Computed values

DFT-r2SCAN predicts that CLa5Sb3 in No. 193 has a volume of 30 Å^3/atom.